DFT results

the reaction Mo(CH2CHCH2)Cp(CO)2(g) + 3/2 (CH3)2NNH2(g) → Mo(s) + 13/6 CH3CHCH2(g) + 3/2 CH3NCH2(g) + 3/2 HCN(g) + 2 CO(g) | optB88-vdW//rev-vdW-DF2 (remark: this method missed its lab check, putting depositions too far uphill) | electronic energy change of the reaction, ΔE: 3.27 eV | thermodynamic driving force as ΔG of reaction at 200 °C, each gas at 1 bar: -0.97 eV | thermodynamic driving force as ΔG of reaction at 300 °C, each gas at 1 bar: -1.77 eV | thermodynamic driving force as ΔG of reaction at 400 °C, each gas at 1 bar: -2.55 eV
reaction Ru(cymene)(tmm)(g) + 28 H2O(g) → Ru(s) + 14 CO2(g) + 38 H2(g), cymene: p-cymene, tmm: trimethylenemethane | r2SCAN+rVV10//rev-vdW-DF2 (remark: this method missed its lab check, putting depositions too far uphill) | electronic energy change of the reaction, ΔE: 16.47 eV | thermodynamic driving force as ΔG of reaction at 200 °C, each gas at 1 bar: -2.04 eV | thermodynamic driving force as ΔG of reaction at 300 °C, each gas at 1 bar: -4.49 eV | thermodynamic driving force as ΔG of reaction at 400 °C, each gas at 1 bar: -7.05 eV
the reaction Rh(EtCp)(cod)(g) + 15/2 N2H4(g) → Rh(s) + 15 HCN(g) + 18 H2(g), cod: 1,5-cyclooctadiene | rev-vdW-DF2 (remark: this method missed its lab check, putting depositions too far uphill) | electronic energy change of the reaction, ΔE: 18.93 eV | thermodynamic driving force as ΔG of reaction at 200 °C, each gas at 1 bar: -2.66 eV | thermodynamic driving force as ΔG of reaction at 300 °C, each gas at 1 bar: -6.14 eV | thermodynamic driving force as ΔG of reaction at 400 °C, each gas at 1 bar: -9.66 eV